Computed values

Q: What does optB88-vdW//rev-vdW-DF2 give for the reaction Sc(cyclo[C(CH2)CHCHCHCH])(MeCp)* → Sc(MeCp)* + cyclo[C(CH2)CHCHCHCH]* on Sc/Si-terminated ScSi(010) (axes c < a < b) (remark: the same calculation in rev-vdW-DF2 missed its lab check; DFT didn't follow the whole path)?
A: The activation energy from the adsorbed reactant is 1.59 eV.

Q: What does r²SCAN+rVV10 give for the band of the antisymmetric deformation of CH3 bonded to Si (6 modes per cell) at the reacting site before the step O-SiMe3* + Sn(NMe2)4 → O-Sn(NMe2)3* + SiMe3(NMe2) (earlier: SiMe3(NMe2) binds at O-H and loses NMe2 as HNMe2) on α-cristobalite SiO₂(101) surface with 4.9 single silanol groups per nm² (simulation cell of 1.6 nm²) (remark: not checked against measurements)?
A: The IIR per cell (E ⊥ surface) is 9.5 km/mol.